Computed values

Calculations on V_S^0 in K3SbS3 in No. 198 (S-rich) with r2SCAN yield a formation energy of 2.46 eV.
With r2SCAN+rVV10, we obtain for V_Te^0 in Bi2WO4(TeO3)2 in No. 15 (Te-rich) a formation energy of 6.11 eV.
Calculations on V_Co^0 in HfCoPt2 in No. 123 (Co-rich) with r2SCAN yield a formation energy of 1.03 eV.
With r2SCAN, we obtain for V_O^0 in Nd4Cu2O7 in No. 12 (O-rich) a formation energy of 4.75 eV.
With r2SCAN, we obtain for V_Te^0 in CuGeAsTe in No. 29 (Te-rich) a formation energy of 1.64 eV.
With HSEsol, we obtain for V_Te^0 in Ga2GeTe in No. 122 (Te-rich) a formation energy of 3.42 eV.
Calculations on V_Ca^0 in Ca2Ag3Zn in No. 8 (Ca-rich) with r2SCAN yield a formation energy of 2.30 eV.
With r2SCAN, we obtain for V_Ni^0 in HfNi2Ir in No. 123 (Ni-rich) a formation energy of 1.88 eV.
With r2SCAN+rVV10, we obtain for a neutral Se vacancy in Bi3Te2Se in P-3m1 (Se-rich) a formation energy of 2.33 eV.
Calculations on V_Zn^0 in chalcopyrite-type ZnSnSb2 (Zn-rich) with r2SCAN yield a formation energy of 1.37 eV.
Calculations on V_Se^0 in Ba3Bi2Se6 in No. 12 (Se-rich) with r2SCAN+rVV10 yield a formation energy of 2.43 eV.
Calculations on a neutral C vacancy in Hf3ZrC4 in Pm-3m (C-rich) with r2SCAN yield a formation energy of 1.43 eV.
With r2SCAN, we obtain for V_In^0 in KPt2In3 in No. 12 (In-rich) a formation energy of 1.11 eV.
Calculations on V_Se^0 in Cs2Li2HfSe4 in No. 21 (Se-rich) with r2SCAN+rVV10 yield a formation energy of 4.80 eV.
Calculations on V_O^0 in Hg2W2O7 in No. 13 (O-rich) with r2SCAN yield a formation energy of 3.35 eV.
Calculations on V_Fe^0 in Fe5Ir7 in No. 65 (Fe-rich) with r2SCAN yield a formation energy of 1.85 eV.
With r2SCAN, we obtain for a neutral O vacancy in ZrCuSiAs-type LaZnAsO in P4/nmm (O-rich) a formation energy of 6.13 eV.
Calculations on V_O^0 in Ga2Al4O9 in No. 12 (O-rich) with HSE06 yield a formation energy of 4.24 eV.
Calculations on V_Pd^0 in SrPdSi in No. 198 (Pd-rich) with r2SCAN yield a formation energy of 2.66 eV.
Calculations on V_Fe^0 in LiFeSi4O10 in No. 13 (Fe-rich) with r2SCAN+U yield a formation energy of 9.46 eV.
Calculations on V_O^0 in ZnMnSi2O6 in No. 15 (O-rich) with r2SCAN+U yield a formation energy of 5.43 eV.
Calculations on V_Al^0 in ZnAl2GeN4 in No. 31 (Al-rich) with r2SCAN yield a formation energy of 9.49 eV.
With r2SCAN+rVV10, we obtain for V_Sb^0 in Tb4Rh7Sb6 in No. 229 (Sb-rich) a formation energy of 2.25 eV.
Calculations on V_W^0 in MnWO4 in No. 13 (W-rich) with r2SCAN+U yield a formation energy of 11.43 eV.